{"formula": "ordered Zr0.5Ti1.5S3O", "sg": "Amm2", "xc": "PBE", "remark": "doubtful: the cell and its end members may not have kept one structure", "energy of mixing from ZrTi3O8 and ZrTi3S8 in the Cmmm structure [meV/atom]": 82.04}